PBEsol+D3(BJ) gives Sr$_2$CaAu [P4mm, #99] a density of states within about 0.2 eV of the Fermi level of 0.896 states/eV per atom.

LAK predicts that Cs2AgPbF6 [Fm-3m] has a density of states within about 0.2 eV of the Fermi level of 0.156 states/eV per atom.

HSE06 gives Hf$_2$CSn [R$\bar{3}$m, #166] a density of states within about 0.2 eV of the Fermi level of 0.386 states/eV per atom and a mean Fermi velocity of 6.277 10⁵ m/s.

r²SCAN+rVV10 predicts that Cd$_2$OTe [I$\bar{4}$2d, #122] (+3% (001) biaxial strain) has a density of states within about 0.2 eV of the Fermi level of 0.109 states/eV per atom.

revTPSS gives CaLa$_2$GeN [P4/mmm, #123] a density of states within about 0.2 eV of the Fermi level of 0.452 states/eV per atom.

r²SCAN+D3(BJ) predicts that Pd$_7$Cd [Fm$\bar{3}$m, #225] (-1.2% [110] uniaxial strain) has a density of states within about 0.2 eV of the Fermi level of 1.322 states/eV per atom, an energy relative to the unstrained cell of 1.040 meV/atom and a uniaxial stress, positive in tension of -1.961 GPa.

HSE06 gives AgY2 [P4/mmm] (on the lattice of MgY2) a density of states within about 0.2 eV of the Fermi level of 1.037 states/eV per atom.

HSE06 gives Pb$_5$Si$_2$C [P3m1, #156] (remark: doubtful) a density of states within about 0.2 eV of the Fermi level of 0.293 states/eV per atom.

HSE06 gives LuZr$_3$In$_2$ [P$\bar{3}$m1, #164] (in the unit cell of HfZr$_3$In$_2$) a density of states within about 0.2 eV of the Fermi level of 0.646 states/eV per atom.

PBEsol predicts that Hf$_2$NbSi [P4/mmm, #123] has a density of states within about 0.2 eV of the Fermi level of 0.729 states/eV per atom, a mean Fermi velocity of 3.606 10⁵ m/s, a shear modulus (Hill average) of 54.51 GPa, a Young's modulus (Hill average) of 145.1 GPa, an elastic constant C11 of 188.8 GPa and an elastic constant C12 of 141.0 GPa.

LDA predicts that Mg$_3$La [Pm$\bar{3}$m, #221] has a density of states within about 0.2 eV of the Fermi level of 1.119 states/eV per atom and a mean Fermi velocity of 3.160 10⁵ m/s.

LDA gives CuInSn [P4/nmm, #129] a density of states within about 0.2 eV of the Fermi level of 0.391 states/eV per atom.

HSE06 predicts that Ti$_2$Se [P6$_3$/mmc, #194] (-2.4% (0001) biaxial strain) has a density of states within about 0.2 eV of the Fermi level of 0.377 states/eV per atom, an energy relative to the unstrained cell of 13.75 meV/atom and a mean in-plane stress, positive in tension of -5.819 GPa.

HSE06 predicts that VAu [P4/nmm] (on the lattice of TiAu) has a density of states within about 0.2 eV of the Fermi level of 0.536 states/eV per atom, a spin polarisation near the Fermi level of -14.90 % and a largest spin moment on one atom of 1.629 μB.

SCAN predicts that WMo2Ta [P4/mmm] (on the lattice of WMo2Cr) has a density of states within about 0.2 eV of the Fermi level of 0.413 states/eV per atom and a mean Fermi velocity of 8.354 10⁵ m/s.

HSE06 predicts that SnGe$_4$C [I$\bar{4}$m2, #119] (at 2 gigapascals) has a density of states within about 0.2 eV of the Fermi level of 0.076 states/eV per atom.

PBEsol predicts that Nb$_6$PtGa [Pm$\bar{3}$, #200] (in the unit cell of Mo$_6$PtGa) has a density of states within about 0.2 eV of the Fermi level of 1.373 states/eV per atom.

HSE06 gives CdLaAuGa [F$\bar{4}$3m, #216] a density of states within about 0.2 eV of the Fermi level of 0.362 states/eV per atom, a shear modulus (Hill average) of 20.97 GPa, a Young's modulus (Hill average) of 57.22 GPa, an elastic constant C11 of 95.63 GPa, an elastic constant C12 of 57.37 GPa and an elastic constant C44 of 22.30 GPa.

SCAN predicts that AgCu$_3$Pt$_2$ [P3m1, #156] has a density of states within about 0.2 eV of the Fermi level of 0.329 states/eV per atom.

r²SCAN predicts that MoPt$_2$Ag [P4/mmm, #123] has a density of states within about 0.2 eV of the Fermi level of 0.545 states/eV per atom, a mean Fermi velocity of 5.648 10⁵ m/s, a Drude plasma energy (mean over directions) of 5.970 eV, a Drude plasma energy (in the basal plane) of 6.104 eV, a Drude plasma energy (along c) of 5.693 eV and a resistivity times mean free path, ρλ (mean over directions) of 9.296 10⁻¹⁶ Ω m².

r²SCAN-L predicts that 1T-PdSe$_2$ (at 10 gigapascals) has a density of states within about 0.2 eV of the Fermi level of 0.420 states/eV per atom and a mean Fermi velocity of 5.671 10⁵ m/s.

PBEsol gives Ag2Cu3 [R-3m] a density of states within about 0.2 eV of the Fermi level of 0.281 states/eV per atom, a shear modulus (Hill average) of 46.29 GPa, a Young's modulus (Hill average) of 123.6 GPa, an elastic constant C11 of 202.7 GPa, an elastic constant C12 of 98.65 GPa and an elastic constant C13 of 81.05 GPa.

HSE12s gives SrIrZn$_2$ [R3m, #160] a density of states within about 0.2 eV of the Fermi level of 0.351 states/eV per atom, a mean Fermi velocity of 5.341 10⁵ m/s, a shear modulus (Hill average) of 23.49 GPa, a Young's modulus (Hill average) of 62.70 GPa, an elastic constant C11 of 135.2 GPa and an elastic constant C12 of 77.42 GPa.

LAK gives CaSc$_2$AlO [P4/mmm, #123] a density of states within about 0.2 eV of the Fermi level of 0.523 states/eV per atom.